Calculated properties

Formula; System; Theory; Mean travel of the anions relative to the cations [Å]; Effective charge of an anion over its travel [e]
HfO2:Sr (Pca2₁, 3.12% cation-site substitution, 1.56% of O sites vacant for charge balance); (111) film at 0% biaxial strain, one quasi-random Hf31SrO63 cell, uniform polarization reversal with the polar and spacer layers swapping roles; r²SCAN+rVV10; 0.543; -1.95
wurtzite AlN in which Be replaces 2.08% of the cations and O replaces 2.08% of the anions; stress-free, one quasi-random Al47BeN47O cell, uniform polarization reversal through the layered hexagonal structure; r²SCAN+rVV10; 1.180; -2.94
Pca2₁ ZrO2 with 3.12% Si on the cation sites; stress-free, one quasi-random Zr31SiO64 cell, uniform polarization reversal with the polar and spacer layers swapping roles; r²SCAN+rVV10; 0.513; -1.96
Hf0.5Zr0.5O2:Ga (Pca2₁, 6.25% cation-site substitution, 1.56% of O sites vacant for charge balance); (001) film at -2% biaxial strain, one quasi-random Hf15Zr15Ga2O63 cell, uniform polarization reversal with oxygen crossing the cation planes, through Pbcm; r²SCAN+rVV10; 0.730; -1.97